Computed values

Within HISS, the (010) surface of KMnCl3 in P21/m (7.8 Å film) (remark: not the ground state) is found to have a net spin moment of 1.00 μB per atom.